Simulation summary

bare Ru(0001), reaction [C2H5O]* + Hf(OtBu)4 → OtBu* + [C2H5O]Hf(OtBu)3 (Hf(OtBu)4 = tetrakis(tert-butoxo)hafnium) at a full inhibitor layer of ethanol (bound by EtOH → C2H5O* + ½ H2; 5.7 per nm²), less one molecule per cell,, 1.57 nm² cell, gas at 10 Pa
functional: transition-state theory on r2SCAN+rVV10
remark: not checked against measurements; an unconfirmed saddle; the separated products may be too high; with estimated vibrations
log10(net TOF / s⁻¹) at 150 °C, without competing reactions: -14.0
log10(net TOF / s⁻¹) at 250 °C, without competing reactions: -12.4
log10(net TOF / s⁻¹) at 350 °C, without competing reactions: -11.2

In-Ga-Zn oxide (amorphous, 1:3:2 metal atomic ratio), Ga atom (bonded to 4 O; 3.29 Å from the defect) at an O vacancy holding two H (charge 0; as two H on metals; the missing O was bonded to 1 In, 1 Ga and 2 Zn; nearest metals Zn at 1.7 Å, Ga at 1.9 Å, Zn at 2.3 Å, In at 2.4 Å and Zn at 3.5 Å)
functional: HSE06 on r2SCAN geometries
remark: such values missed their lab check; a learned potential made the glass
⁷¹Ga QCC (C_Q): 8.7 MHz

In-Ga-Zn oxide (amorphous, 1:1:2 metal atomic ratio), O atom (bonded to 2 Ga and 1 Zn at 1.91 to 1.95 Å), defect-free, melt-quenched sample 6
functional: HSE06 on r2SCAN geometries
remark: such values missed their lab check; a learned potential made the glass
¹⁷O C_Q: 4.72 MHz

bare Al(111), C atom (bonded to 3 H and Si; one of 3 alike) of intact adsorbed SiMe3(NMe2), coverage 0.91 per nm²
functional: RPBE ΔSCF on r2SCAN+rVV10 geometries
remark: not checked against measurements; the hole is probably overscreened in this small cell
C 1s BE shift from C attached to 3 H and one Si in TMSDMA vapor, after addition of the adsorbate-free substrate's work function: -0.65 eV

silicon (Si) (Fd-3m, #227), N substituting for Si at the 90° Shockley partial, Burgers vector 1/6⟨112⟩, line along ⟨110⟩, glide plane (111), core structure: glide set, with the double-period reconstruction, one defect per 15.4 Å of line
functional: r2SCAN
shortest interatomic distance from N in the bulk crystal (charge state 0): 1.84 Å
q_Löwdin(N), bulk, defect charge 0: -0.86 e
Hirshfeld magnetic moment of N in the bulk in charge state 0: 0.07 μ_B
relaxation volume in the bulk, charge state 0: -18.7 Å^3

interstitial F near the interface of amorphous HfO2 on amorphous InGa3Zn2O8, 0.1 Å into the amorphous HfO2 from interface 1, bonded to 1 Hf + 1 Zn at charge +1, bonded to 2 Hf + 1 Zn at charge -1
functional: HSE06
remark: one site in one model; shallow levels aren't counted
stable charge state at the VBM of amorphous InGa3Zn2O8: 1 e
most stable charge state when E_F lies at the CBM of a-InGa3Zn2O8: -1 e

the gas-phase reaction Al(CH3)3 + SiH3OH → Al(OSiH3)(CH3)2 + CH4, second reactant: a molecular model of a lone silanol, in its smallest model; surface modeled: silica
functional: CCSD(T)//ωB97X-D3(BJ)
remark: not checked against measurements
enthalpy of activation at 298 K (singlet pathway, from separated reactants): -22.3 kJ mol⁻¹

perovskite (SrTiO3)_4 containing 1 substitutional Ba at Sr positions, (001) film clamped to the lattice of LaNiO3, space group Cmm2
functional: DD-PBE0 on r2SCAN+rVV10 geometries
remark: not checked against measurements; for one orientation of the dopants
calculated bandgap energy: 3.62 eV

InGaZnO4 (amorphous, quench rate = 3 K/ps), Zn atom (neighbours O at 1.95, 2.00 and 2.05 Å; H at 1.75 Å; nearest metal Ga at 2.94 Å; 1.75 Å from the defect) at an O vacancy holding one H (charge +1; as H on metal; the missing O was bonded to 3 In and 1 Zn; nearest metals Zn at 2.0 Å, In at 2.0 Å, In at 2.7 Å, In at 3.1 Å and Ga at 3.3 Å)
functional: LAK ΔSCF on r2SCAN geometries
remark: not checked against measurements; a learned potential made the glass; without the cell's charged background, about 0.2 eV higher per unit of positive charge
Zn 2p core-level binding energy shift relative to the Zn average in the defect-free film: 0.13 eV

wurtzite aluminum nitride (P63mc, #186), C_i, overall spin moment 1 μB when the defect charge is -1, 0 μB when it is -2, metastable arrangement when it is -1
functional: DD-r2SCAN
remark: such barriers missed their lab check, and real ones can be far lower
classical electron-capture energy barrier from the crossing of the configuration-coordinate curves, initial charge -1: 0.15 eV
activation barrier for capture of an electron at charge -1, Marcus model: 0.15 eV

reaction 1/4 [CuCl]4(g) + 1/2 H2(g) → Cu(s) + HCl(g)
functional: RPBE//rev-vdW-DF2
remark: this method missed its lab check, putting depositions too far uphill
reaction energy (electronic): 0.07 eV
reaction free energy at 200 °C with each gas at 1 bar: -0.04 eV
reaction free energy at 300 °C with each gas at 1 bar: -0.06 eV
reaction free energy at 400 °C with each gas at 1 bar: -0.08 eV

reaction GeHBr2(g) + e⁻ → GeBr2(g) + H⁻(g)
functional: PBE0-D3(BJ)//ωB97X-D3(BJ)
remark: not checked against measurements
0 K thermochemical limit for the reaction: 0.77 eV

amorphous In-Zn oxide (In:Zn = 1:1), O atom (bonded to 4 Zn; 3.41 Å from the defect) at interstitial H (charge +1; as a hydroxyl; nearest metals Zn at 2.4 Å, In at 2.5 Å, Zn at 2.6 Å, In at 2.6 Å and In at 2.7 Å)
functional: LAK on r2SCAN geometries
remark: such values missed their lab check; a learned potential made the glass
¹⁷O C_Q: 2.47 MHz

gas-phase reaction SiH3CH3 → SiHCH3 + H2
functional: PBE0-D3(BJ)
remark: not checked against measurements
ΔH_298K of reaction: 247.0 kJ mol⁻¹
reaction entropy at 298 K and 1 bar: 136 J/(mol K)

BaTiO3 (perovskite, 8 f.u.) with 1 Mg-for-Ti and 2 Ta-for-Ti substitutions, most favorable arrangement found, cell and ions relaxed, space group Cm (No. 8), referred to pseudo-cubic axes a ≤ b ≤ c
functional: PBEsol on r2SCAN+rVV10 geometries
remark: not checked against measurements
average BEC of Ba along a: 2.79 e
mean Born effective charge Z*_bb of Ba: 2.81 e
average Born effective charge of Ba along the c axis: 2.81 e
average BEC of Mg along a: 2.78 e
mean Born effective charge Z*_bb of Mg: 2.68 e
average Born effective charge of Mg along the c axis: 2.68 e

gallium zinc oxide (amorphous, 5 Ga per 1 Zn), Ga atom (bonded to 4 O; 3.49 Å from the defect) at interstitial H (charge -1; as a hydroxyl; nearest metals Ga at 2.4 Å, Ga at 2.6 Å, Ga at 2.6 Å, Ga at 2.8 Å and Zn at 2.8 Å)
functional: LAK on r2SCAN geometries
remark: such values missed their lab check; a learned potential made the glass; it may ionize in a larger cell; metals trap two of the electrons, and in HSE06 such forms are almost never as stable as charge +1; includes a lasting rearrangement of the glass
⁷¹Ga QCC (C_Q): -9.7 MHz